Simulation summary

α-cristobalite SiO2(101) with 4.9 single silanols per nm², surface O atom (bonded to H and Si, and to Zr of the adsorbate; donating an H bond to O; level with the adsorbate-free surface's top heavy atom) beside the adsorbed product of the step O-SiMe3* + ZrCl4 → O-ZrCl3* + SiMe3Cl (earlier: SiMe3(NMe2) binds at O-H and loses NMe2 as HNMe2), coverage 0.61 per nm² | HSE06 ΔSCF on r2SCAN+rVV10 geometries (remark: its lab check passed, but had no case like this; the product may have lower forms) | O 1s binding energy (referenced to the vacuum level of the adsorbate-free surface, calibrated to one measured line) 539.29 eV | O 1s core-level shift with respect to the substrate line 1.34 eV
amorphous HfO2 with 6.7 OH per nm², O atom (bonded to C) of intact adsorbed CO, coverage 0.84 per nm² | PBEsol ΔSCF on r2SCAN+rVV10 geometries (remark: its lab check passed, but had no case like this; one small patch, and a learned potential made the glass; less sure, as electrons probably drifted into a level that the hole pulls down) | O 1s binding energy (referenced to the vacuum level of the adsorbate-free surface, calibrated to one measured line) 539.81 eV | O 1s core-level shift with respect to the substrate line 5.30 eV
a-Al2O3 functionalized with OH at 7.2 groups/nm², surface O atom (bonded to Mo of the adsorbate; 2.0 Å above the adsorbate-free surface's top heavy atom) beside reacted MoF6 (split into F5MoO (with O from the slab, with no bond to the surface) and F (on Al)), coverage 0.90 per nm² | r2SCAN ΔSCF on r2SCAN+rVV10 geometries (remark: its lab check passed, but had no case like this; one small patch, and a learned potential made the glass; the surface is metastable, as it has a lower form; includes a rearrangement of the slab; other products may be lower; less sure, as electrons probably drifted into a level that the hole pulls down) | O 1s binding energy (referenced to the vacuum level of the adsorbate-free surface, calibrated to one measured line) 537.44 eV | O 1s core-level shift with respect to the substrate line 1.41 eV | ΔBE_final(O 1s) vs. substrate peak -0.57 eV
(100) surface of Si0.5Ge0.5 with each dimer capped by OH at silicon and H at germanium, the groups alternating sides along the row, surface O atom (bonded to H and Si, and to Mo of the adsorbate; 0.1 Å below the adsorbate-free surface's top heavy atom) beside intact adsorbed MoO2Cl2, coverage 0.82 per nm² | PBEsol ΔSCF on r2SCAN+rVV10 geometries (remark: its lab check passed, but had no case like this; one random arrangement of the alloy; at best metastable, as a reacted form is lower) | O 1s binding energy (referenced to the vacuum level of the adsorbate-free surface, calibrated to one measured line) 537.19 eV
bare, unpassivated (-111) surface of the monoclinic polymorph of ZrO2, surface O atom (bonded to 2 Zr, and to Hf of the adsorbate; 0.1 Å above the adsorbate-free surface's top heavy atom) beside intact adsorbed Hf(NMe2)4, coverage 0.75 per nm² | r2SCAN ΔSCF on r2SCAN+rVV10 geometries (remark: its lab check passed, but had no case like this) | O 1s binding energy (referenced to the vacuum level of the adsorbate-free surface, calibrated to one measured line) 534.57 eV | O 1s core-level shift with respect to the substrate line -0.57 eV | initial-state contribution to the O 1s core-level shift relative to the substrate peak -0.62 eV | ΔBE_final(O 1s) vs. substrate peak 0.05 eV
bare amorphous InGaZnO4, O atom (bonded to C and Si, and to Zn of the surface) of intact adsorbed Si(OEt)4, coverage 0.86 per nm² | r2SCAN ΔSCF on r2SCAN+rVV10 geometries (remark: its lab check passed, but had no case like this; one small patch, and a learned potential made the glass; at best metastable, as a reacted form is lower) | O 1s binding energy (referenced to the vacuum level of the adsorbate-free surface, calibrated to one measured line) 538.27 eV | O 1s core-level shift with respect to the substrate line 2.23 eV | initial-state contribution to the O 1s core-level shift relative to the substrate peak 1.19 eV | ΔBE_final(O 1s) vs. substrate peak 1.04 eV
GaN(10-10) (clean surface), O atom (in ClMoO2; bonded to Mo, and to Ga of the surface) of the adsorbed product of the step MoO2Cl2 → MoO2Cl* + Cl*, coverage 1.01 per nm² | r2SCAN ΔSCF on r2SCAN+rVV10 geometries (remark: its lab check passed, but had no case like this; the product may have lower forms; less sure, as electrons probably drifted into a level that the hole pulls down) | O 1s binding energy (referenced to the vacuum level of the adsorbate-free surface, calibrated to one measured line) 535.65 eV
bare tetragonal SrTiO3(001), SrO-ended, surface O atom (bonded to Ti and 4 Sr; level with the surface's top heavy atom; one of 8 alike) | HSE06 ΔSCF on r2SCAN+rVV10 geometries (remark: its lab check passed, but had no case like this; the real surface's full reconstruction is left out) | O 1s binding energy (referenced to the vacuum level, calibrated to one measured line) 531.55 eV | O 1s core-level shift with respect to the substrate line 0.14 eV
m-phase HfO2(010) film between TiN(001) contacts, O atom (bonded to 2 Hf at 1.97 to 2.01 Å with an angle of 140°; 4.3 Å into the monoclinic HfO2(010) from the electrode's outer plane) in a stack | r2SCAN ΔSCF (remark: atoms' shifts narrowly missed their lab check; one small model of the interface; the stack has a lower, rebuilt form; the oxide's binding energies are probably too high) | O 1s BE (vs. EF, calibrated to one measured line) 530.94 eV
(2×2)-O_hcp/Ru(0001) at θ_O = 0.25, O atom (in C9H9O3Ru; bonded to C) of the adsorbed product of the step Ru(dmbd)(CO)3 → C9H9O3Ru* + H* (Ru(dmbd)(CO)3 dissociates at a C-H bond of one of the diene's methyls; dmbd = 2,3-dimethylbutadiene), coverage 0.99 per nm² | RPBE ΔSCF on r2SCAN+rVV10 geometries (remark: its lab check passed, but had no case like this; the product may have lower forms) | O 1s BE (vs. EF, one-point calibration to experiment) 533.06 eV
bare Ir(111), O atom (bonded to C, and to Ir of the surface) of intact adsorbed EtCOOH, coverage 0.98 per nm² | RPBE ΔSCF on r2SCAN+rVV10 geometries (remark: its lab check passed, but had no case like this) | O 1s BE (vs. EF, one-point calibration to experiment) 532.05 eV
dimerized Si(100) (2×1) with a monolayer of Cl, one on each dimer atom, O atom (in Cl2MoO2; bonded to Mo, and to Si of the surface) of reacted MoO2Cl2 (turned into Cl3MoO2 (with Cl from the slab, on Si)), coverage 0.85 per nm² | HSE06 ΔSCF on r2SCAN+rVV10 geometries (remark: its lab check passed, but had no case like this; other products may be lower; less sure, as electrons probably drifted into a level that the hole pulls down) | O 1s binding energy (referenced to the vacuum level of the adsorbate-free surface, calibrated to one measured line) 536.71 eV
bare Mo(110), O atom (bonded to C; one of 3 alike) of intact adsorbed W(CO)6, coverage 0.89 per nm² | PBEsol ΔSCF on r2SCAN+rVV10 geometries (remark: its lab check passed, but had no case like this; partly dissociated, with a bond stretched by over 18%; a charge-transfer final state, so the main line may lie higher) | O 1s BE (vs. EF, one-point calibration to experiment) 532.62 eV